Relaxed structures from a DFT study of the reaction N (adatom) + As (top layer) → N (top layer) + As (adatom) (incorporation of an adatom) on clean GaAs(110)

They can include metastable forms and reference structures, such as a clean host or a free molecule. Learned potentials proposed many of the starting structures, and made any amorphous part.

A slab (As30Ga30H12N, net moment 1 μB), relaxed in r2SCAN+rVV10 with the first 24 atoms held:
73
Lattice="11.9806 0 0 0 11.2954 0 0 0 22.5" pbc="T T F"
H 0 0.529 6.033
H 3.994 0.529 6.033
H 7.987 0.529 6.033
H 1.997 3.73 6
H 5.99 3.73 6
H 9.984 3.73 6
H 0 6.176 6.033
H 3.994 6.176 6.033
H 7.987 6.176 6.033
H 1.997 9.378 6
H 5.99 9.378 6
H 9.984 9.378 6
As 0 1.412 7.282
As 3.994 1.412 7.282
As 7.987 1.412 7.282
Ga 1.997 2.824 7.282
Ga 5.99 2.824 7.282
Ga 9.984 2.824 7.282
As 0 7.06 7.282
As 3.994 7.06 7.282
As 7.987 7.06 7.282
Ga 1.997 8.472 7.282
Ga 5.99 8.472 7.282
Ga 9.984 8.472 7.282
Ga 3.998 5.578 9.247
Ga 7.978 5.581 9.247
Ga 11.976 5.574 9.237
Ga 0.005 11.218 9.246
Ga 3.995 11.213 9.225
Ga 7.989 11.215 9.242
As 1.994 4.173 9.279
As 5.991 4.161 9.296
As 9.979 4.165 9.294
As 2 9.799 9.296
As 5.991 9.803 9.302
As 9.987 9.805 9.294
As 3.991 1.332 11.216
Ga 1.994 2.752 11.238
As 0.009 1.306 11.278
As 8 1.316 11.263
Ga 6.002 2.723 11.255
Ga 9.999 2.735 11.258
As 3.999 6.949 11.291
As 7.971 6.974 11.276
As 11.977 6.955 11.266
Ga 1.996 8.369 11.265
Ga 5.97 8.414 11.303
Ga 9.981 8.377 11.259
As 2.004 4.157 13.237
As 6.012 4.126 13.263
As 9.998 4.162 13.257
Ga 0.015 5.583 13.329
Ga 7.987 5.581 13.323
As 1.996 9.806 13.253
As 9.971 9.803 13.255
As 5.971 9.88 13.315
Ga 11.972 11.213 13.345
Ga 3.952 11.291 13.277
Ga 8.001 11.261 13.33
Ga 4.014 5.558 13.357
N 3.518 1.22 14.65
Ga 1.923 2.274 14.739
Ga 10.05 2.333 14.826
Ga 1.999 7.972 14.817
Ga 5.983 7.991 14.824
Ga 9.985 7.97 14.82
Ga 6.226 2.559 15.115
As 0.002 1.092 15.529
As 8.095 1.108 15.515
As 0.003 6.784 15.488
As 3.997 6.788 15.496
As 7.979 6.789 15.478
As 4.108 2.024 16.198

A slab (As30Ga30H12N, net moment 1 μB), relaxed in r2SCAN+rVV10 with the first 24 atoms held:
73
Lattice="11.9806 0 0 0 11.2954 0 0 0 22.5" pbc="T T F"
H 0 0.529 6.033
H 3.994 0.529 6.033
H 7.987 0.529 6.033
H 1.997 3.73 6
H 5.99 3.73 6
H 9.984 3.73 6
H 0 6.176 6.033
H 3.994 6.176 6.033
H 7.987 6.176 6.033
H 1.997 9.378 6
H 5.99 9.378 6
H 9.984 9.378 6
As 0 1.412 7.282
As 3.994 1.412 7.282
As 7.987 1.412 7.282
Ga 1.997 2.824 7.282
Ga 5.99 2.824 7.282
Ga 9.984 2.824 7.282
As 0 7.06 7.282
As 3.994 7.06 7.282
As 7.987 7.06 7.282
Ga 1.997 8.472 7.282
Ga 5.99 8.472 7.282
Ga 9.984 8.472 7.282
Ga 0.009 5.58 9.247
Ga 3.989 5.578 9.247
Ga 7.992 5.574 9.237
Ga 3.992 11.214 9.225
Ga 7.982 11.218 9.247
Ga 11.979 11.215 9.242
As 1.996 4.161 9.295
As 5.993 4.173 9.279
As 9.989 4.165 9.294
As 1.997 9.803 9.302
As 5.987 9.799 9.296
As 9.981 9.805 9.293
As 3.996 1.332 11.216
Ga 5.992 2.752 11.238
As 7.978 1.307 11.278
As 11.968 1.316 11.264
Ga 1.985 2.724 11.255
Ga 9.969 2.735 11.258
As 3.988 6.949 11.291
As 0.016 6.975 11.275
As 7.992 6.955 11.265
Ga 2.017 8.415 11.303
Ga 5.992 8.369 11.265
Ga 9.987 8.378 11.259
As 5.983 4.156 13.237
As 1.974 4.126 13.263
As 9.97 4.163 13.257
Ga 0 5.581 13.321
Ga 7.971 5.582 13.328
As 5.992 9.806 13.252
As 9.998 9.805 13.254
As 2.017 9.882 13.315
Ga 7.996 11.213 13.346
Ga 4.038 11.292 13.278
Ga 11.967 11.262 13.331
Ga 3.972 5.557 13.359
N 4.472 1.219 14.651
Ga 6.067 2.276 14.742
Ga 9.919 2.334 14.826
Ga 2.005 7.992 14.823
Ga 5.989 7.972 14.816
Ga 9.983 7.97 14.819
Ga 1.76 2.559 15.115
As 7.986 1.094 15.529
As 11.871 1.109 15.516
As 0.009 6.789 15.476
As 3.99 6.788 15.496
As 7.985 6.785 15.487
As 3.88 2.021 16.198

A slab (As30Ga30H12N, net moment 1 μB), relaxed in r2SCAN+rVV10 with the first 24 atoms held:
73
Lattice="11.9806 0 0 0 11.2954 0 0 0 22.5" pbc="T T F"
H 0 0.529 6.033
H 3.994 0.529 6.033
H 7.987 0.529 6.033
H 1.997 3.73 6
H 5.99 3.73 6
H 9.984 3.73 6
H 0 6.176 6.033
H 3.994 6.176 6.033
H 7.987 6.176 6.033
H 1.997 9.378 6
H 5.99 9.378 6
H 9.984 9.378 6
As 0 1.412 7.282
As 3.994 1.412 7.282
As 7.987 1.412 7.282
Ga 1.997 2.824 7.282
Ga 5.99 2.824 7.282
Ga 9.984 2.824 7.282
As 0 7.06 7.282
As 3.994 7.06 7.282
As 7.987 7.06 7.282
Ga 1.997 8.472 7.282
Ga 5.99 8.472 7.282
Ga 9.984 8.472 7.282
Ga 3.986 5.575 9.234
Ga 7.99 5.58 9.247
Ga 3.995 11.204 9.214
Ga 7.995 11.217 9.245
Ga 11.977 11.221 9.248
As 1.989 4.17 9.277
As 5.992 4.174 9.283
As 9.984 4.162 9.306
Ga -0.001 5.587 9.259
As 1.988 9.803 9.301
As 5.999 9.806 9.289
As 9.99 9.793 9.304
As 4.002 1.31 11.199
Ga 2.022 2.738 11.225
Ga 5.985 2.75 11.241
As 3.982 6.985 11.244
As 0.01 1.337 11.263
As 7.981 1.312 11.271
Ga 9.978 2.735 11.281
As 0.011 6.929 11.329
As 7.981 6.956 11.286
Ga 1.989 8.412 11.3
Ga 5.982 8.389 11.26
Ga 9.992 8.364 11.279
As 2.05 4.095 13.241
As 5.973 4.176 13.249
Ga 4.013 0.034 13.315
As 9.971 4.119 13.319
Ga 3.978 5.598 13.275
As 5.954 9.816 13.263
As 9.998 9.831 13.254
As 2.022 9.881 13.311
Ga 7.963 11.196 13.313
Ga 0.012 11.285 13.332
Ga 0.039 5.51 13.409
Ga 7.989 5.573 13.35
Ga 5.805 2.204 14.638
N 4.132 1.387 14.656
Ga 2.001 7.994 14.825
Ga 5.985 7.97 14.818
Ga 9.991 7.992 14.814
Ga 9.698 2.28 14.877
Ga 2.623 2.418 14.953
As 7.727 1.063 15.495
As 0.008 6.806 15.507
As 3.986 6.771 15.456
As 7.992 6.806 15.491
As 11.565 0.896 15.594
As 0.975 2.555 16.648

A slab (As30Ga30H12N, net moment 1 μB), relaxed in r2SCAN+rVV10 with the first 24 atoms held:
73
Lattice="11.9806 0 0 0 11.2954 0 0 0 22.5" pbc="T T F"
H 0 0.529 6.033
H 3.994 0.529 6.033
H 7.987 0.529 6.033
H 1.997 3.73 6
H 5.99 3.73 6
H 9.984 3.73 6
H 0 6.176 6.033
H 3.994 6.176 6.033
H 7.987 6.176 6.033
H 1.997 9.378 6
H 5.99 9.378 6
H 9.984 9.378 6
As 0 1.412 7.282
As 3.994 1.412 7.282
As 7.987 1.412 7.282
Ga 1.997 2.824 7.282
Ga 5.99 2.824 7.282
Ga 9.984 2.824 7.282
As 0 7.06 7.282
As 3.994 7.06 7.282
As 7.987 7.06 7.282
Ga 1.997 8.472 7.282
Ga 5.99 8.472 7.282
Ga 9.984 8.472 7.282
Ga 3.997 5.574 9.236
Ga 11.97 5.58 9.243
Ga -0.001 11.212 9.241
Ga 4.002 11.208 9.212
As 1.991 4.175 9.281
As 5.992 4.165 9.295
As 9.978 4.163 9.294
Ga 7.984 5.586 9.26
As 2 9.807 9.287
As 6.001 9.8 9.298
As 9.979 9.797 9.308
Ga 7.99 11.223 9.251
As 3.993 1.298 11.206
Ga 2.019 2.749 11.236
Ga 10.004 2.724 11.25
As 0.02 1.317 11.257
As 7.986 1.339 11.27
Ga 5.972 2.747 11.267
As 7.974 6.928 11.331
As 3.999 6.97 11.256
As 11.978 6.978 11.266
Ga 2.004 8.385 11.254
Ga 5.991 8.393 11.285
Ga 9.96 8.388 11.298
As 10.033 4.118 13.248
As 2.023 4.174 13.242
Ga 7.966 0 13.346
As 5.957 4.11 13.317
Ga 0.011 5.585 13.307
Ga 4.013 5.595 13.305
As 1.977 9.798 13.263
As 5.962 9.858 13.278
As 9.966 9.861 13.291
Ga 0.007 11.247 13.318
Ga 3.93 11.261 13.3
Ga 8.002 5.507 13.411
N 3.836 1.353 14.622
Ga 2.182 2.203 14.631
Ga 5.514 2.139 14.693
Ga 1.995 7.96 14.825
Ga 5.986 7.997 14.817
Ga 9.979 7.99 14.82
Ga 10.369 2.649 15.168
As 0.218 1.097 15.493
As 4 6.784 15.477
As 7.983 6.809 15.508
As 11.969 6.779 15.473
As 7.403 0.92 15.592
As 8.443 2.88 16.559

A slab (As30Ga30H12N, net moment 1 μB), relaxed in r2SCAN+rVV10 with the first 24 atoms held:
73
Lattice="11.9806 0 0 0 11.2954 0 0 0 22.5" pbc="T T F"
H 0 0.529 6.033
H 3.994 0.529 6.033
H 7.987 0.529 6.033
H 1.997 3.73 6
H 5.99 3.73 6
H 9.984 3.73 6
H 0 6.176 6.033
H 3.994 6.176 6.033
H 7.987 6.176 6.033
H 1.997 9.378 6
H 5.99 9.378 6
H 9.984 9.378 6
As 0 1.412 7.282
As 3.994 1.412 7.282
As 7.987 1.412 7.282
Ga 1.997 2.824 7.282
Ga 5.99 2.824 7.282
Ga 9.984 2.824 7.282
As 0 7.06 7.282
As 3.994 7.06 7.282
As 7.987 7.06 7.282
Ga 1.997 8.472 7.282
Ga 5.99 8.472 7.282
Ga 9.984 8.472 7.282
Ga 3.99 5.574 9.236
Ga 7.998 5.58 9.243
Ga 3.985 11.208 9.212
Ga 7.988 11.212 9.241
As 1.995 4.165 9.295
As 5.996 4.176 9.281
As 9.99 4.164 9.294
Ga 0.003 5.587 9.26
As 1.986 9.8 9.298
As 5.987 9.807 9.287
As 9.989 9.797 9.308
Ga 11.977 11.223 9.251
As 3.994 1.299 11.206
Ga 5.968 2.749 11.235
Ga 9.963 2.725 11.249
As 0.001 1.34 11.27
As 7.967 1.317 11.256
Ga 2.015 2.748 11.267
As 0.013 6.928 11.331
As 3.988 6.97 11.256
As 7.989 6.978 11.266
Ga 1.996 8.393 11.285
Ga 5.983 8.385 11.254
Ga 10.008 8.387 11.298
As 9.934 4.118 13.248
As 5.964 4.174 13.242
Ga 0.022 0 13.346
As 2.03 4.109 13.318
Ga 3.974 5.595 13.305
Ga 7.976 5.585 13.307
As 6.01 9.799 13.263
As 2.026 9.858 13.278
As 10.002 9.861 13.29
Ga 7.981 11.247 13.318
Ga 4.058 11.261 13.3
Ga 11.965 5.507 13.412
N 4.152 1.353 14.623
Ga 5.805 2.203 14.631
Ga 2.473 2.138 14.694
Ga 2.002 7.997 14.817
Ga 5.992 7.96 14.825
Ga 9.989 7.991 14.82
Ga 9.599 2.648 15.166
As 7.769 1.097 15.493
As 0.004 6.809 15.508
As 3.988 6.785 15.477
As 7.999 6.779 15.472
As 0.583 0.921 15.593
As 11.526 2.885 16.554

A slab (As30Ga30H12N, net moment 1 μB), relaxed in r2SCAN+rVV10 with the first 24 atoms held:
73
Lattice="11.9806 0 0 0 11.2954 0 0 0 22.5" pbc="T T F"
H 0 0.529 6.033
H 3.994 0.529 6.033
H 7.987 0.529 6.033
H 1.997 3.73 6
H 5.99 3.73 6
H 9.984 3.73 6
H 0 6.176 6.033
H 3.994 6.176 6.033
H 7.987 6.176 6.033
H 1.997 9.378 6
H 5.99 9.378 6
H 9.984 9.378 6
As 0 1.412 7.282
As 3.994 1.412 7.282
As 7.987 1.412 7.282
Ga 1.997 2.824 7.282
Ga 5.99 2.824 7.282
Ga 9.984 2.824 7.282
As 0 7.06 7.282
As 3.994 7.06 7.282
As 7.987 7.06 7.282
Ga 1.997 8.472 7.282
Ga 5.99 8.472 7.282
Ga 9.984 8.472 7.282
Ga 3.993 5.561 9.208
Ga 3.994 11.213 9.233
Ga 7.998 11.223 9.245
Ga 11.97 11.223 9.246
As 9.984 4.147 9.316
As 1.989 4.16 9.283
As 5.998 4.16 9.283
Ga 7.994 5.584 9.259
Ga 11.974 5.585 9.259
As 1.986 9.82 9.291
As 6.002 9.82 9.292
As 9.984 9.801 9.298
As 3.994 7.059 11.15
Ga 1.985 2.684 11.217
Ga 6.002 2.681 11.217
As 0.003 1.261 11.299
As 3.993 1.281 11.252
As 7.985 1.261 11.297
Ga 9.985 2.692 11.283
As 7.989 7.004 11.287
As 11.978 7.004 11.286
Ga 9.984 8.448 11.322
Ga 1.988 8.45 11.3
Ga 5.999 8.45 11.3
Ga 3.994 5.524 13.004
As 1.995 4.159 13.115
As 5.995 4.16 13.114
As 9.986 4.147 13.254
Ga 0.003 5.554 13.294
Ga 7.989 5.553 13.296
As 2.054 9.803 13.392
As 5.932 9.803 13.393
As 9.984 9.889 13.352
Ga 0.056 0.001 13.476
Ga 7.931 -0.001 13.473
Ga 3.993 0.086 13.466
N 3.988 1.58 14.603
Ga 9.984 7.982 14.828
Ga 9.989 2.368 14.929
Ga 1.909 7.848 14.858
Ga 6.077 7.846 14.858
Ga 2.467 2.68 15.028
Ga 5.501 2.689 15.029
As 3.993 6.533 15.268
As 0.209 1.38 15.499
As 7.776 1.394 15.485
As 8.05 6.682 15.513
As 11.918 6.682 15.512
As 3.987 4.251 16.452

A slab (As30Ga30H12N, net moment 1 μB), relaxed in r2SCAN+rVV10 with the first 24 atoms held:
73
Lattice="11.9806 0 0 0 11.2954 0 0 0 22.5" pbc="T T F"
H 0 0.529 6.033
H 3.994 0.529 6.033
H 7.987 0.529 6.033
H 1.997 3.73 6
H 5.99 3.73 6
H 9.984 3.73 6
H 0 6.176 6.033
H 3.994 6.176 6.033
H 7.987 6.176 6.033
H 1.997 9.378 6
H 5.99 9.378 6
H 9.984 9.378 6
As 0 1.412 7.282
As 3.994 1.412 7.282
As 7.987 1.412 7.282
Ga 1.997 2.824 7.282
Ga 5.99 2.824 7.282
Ga 9.984 2.824 7.282
As 0 7.06 7.282
As 3.994 7.06 7.282
As 7.987 7.06 7.282
Ga 1.997 8.472 7.282
Ga 5.99 8.472 7.282
Ga 9.984 8.472 7.282
Ga 3.994 5.556 9.214
Ga 3.994 11.214 9.221
Ga 7.999 11.224 9.243
Ga 11.969 11.224 9.244
As 1.989 4.16 9.293
As 5.998 4.16 9.293
As 9.984 4.155 9.31
Ga 7.991 5.581 9.26
Ga 11.977 5.581 9.26
As 1.986 9.818 9.28
As 6.002 9.818 9.28
As 9.984 9.79 9.31
As 3.993 1.299 11.227
As 3.994 7.033 11.165
As 0 1.305 11.279
As 7.987 1.305 11.278
Ga 2.002 2.732 11.259
Ga 5.986 2.732 11.258
Ga 9.984 2.74 11.297
As 0.01 6.947 11.313
As 7.977 6.948 11.313
Ga 1.975 8.414 11.255
Ga 6.012 8.414 11.254
Ga 9.984 8.365 11.295
Ga 3.995 5.6 13.104
As 2.03 4.162 13.273
As 5.958 4.161 13.272
As 9.984 4.173 13.312
As 2.034 9.789 13.27
As 5.953 9.789 13.268
As 9.984 9.803 13.291
Ga 0.027 11.194 13.328
Ga 7.96 11.194 13.328
Ga 3.994 11.278 13.341
Ga 0.022 5.593 13.418
Ga 7.966 5.593 13.417
N 3.993 1.387 14.668
Ga 2.279 2.187 14.685
Ga 5.707 2.188 14.686
Ga 9.983 2.3 14.858
Ga 9.982 8 14.911
Ga 2.011 8.1 15.035
Ga 5.974 8.105 15.039
As 3.989 6.538 15.429
As 0.141 1.128 15.453
As 7.846 1.127 15.453
As 0.018 6.815 15.574
As 7.966 6.815 15.573
As 3.995 8.836 16.437

A slab (As30Ga30H12N, net moment 1 μB), relaxed in r2SCAN+rVV10 with the first 24 atoms held:
73
Lattice="11.9806 0 0 0 11.2954 0 0 0 22.5" pbc="T T F"
H 0 0.529 6.033
H 3.994 0.529 6.033
H 7.987 0.529 6.033
H 1.997 3.73 6
H 5.99 3.73 6
H 9.984 3.73 6
H 0 6.176 6.033
H 3.994 6.176 6.033
H 7.987 6.176 6.033
H 1.997 9.378 6
H 5.99 9.378 6
H 9.984 9.378 6
As 0 1.412 7.282
As 3.994 1.412 7.282
As 7.987 1.412 7.282
Ga 1.997 2.824 7.282
Ga 5.99 2.824 7.282
Ga 9.984 2.824 7.282
As 0 7.06 7.282
As 3.994 7.06 7.282
As 7.987 7.06 7.282
Ga 1.997 8.472 7.282
Ga 5.99 8.472 7.282
Ga 9.984 8.472 7.282
Ga 3.989 5.565 9.233
Ga 7.989 5.575 9.247
Ga 3.989 11.208 9.211
Ga 7.999 11.223 9.245
Ga 11.974 11.227 9.247
As 1.988 4.163 9.291
As 5.995 4.163 9.29
As 9.986 4.159 9.308
Ga 11.979 5.583 9.257
As 1.987 9.808 9.293
As 5.996 9.819 9.276
As 9.988 9.796 9.306
As 3.992 1.311 11.201
Ga 5.985 2.73 11.248
As 3.986 6.976 11.238
Ga 5.961 8.402 11.235
As 0.006 1.311 11.283
As 7.996 1.307 11.278
Ga 2.007 2.745 11.259
Ga 9.988 2.742 11.293
As 0.015 6.945 11.314
As 7.965 6.985 11.268
Ga 1.999 8.399 11.273
Ga 9.998 8.371 11.284
As 5.957 9.82 13.218
Ga 4.003 0.017 13.309
As 5.935 4.143 13.261
As 2.044 4.155 13.279
As 9.951 4.185 13.302
Ga 4.002 5.626 13.292
Ga 7.903 5.601 13.309
As 2.043 9.831 13.286
As 9.988 9.78 13.292
Ga 0.008 11.204 13.335
Ga 7.969 11.2 13.329
Ga 0.025 5.552 13.396
N 3.995 1.389 14.667
Ga 2.275 2.183 14.686
Ga 5.713 2.181 14.69
Ga 2.129 7.985 14.839
Ga 9.976 2.315 14.858
Ga 10.185 7.958 14.879
Ga 5.873 8.311 15.109
As 0.128 1.135 15.459
As 7.85 1.118 15.462
As 0.177 6.786 15.548
As 4.088 6.755 15.492
As 8.34 6.55 15.565
As 7.707 8.688 16.567
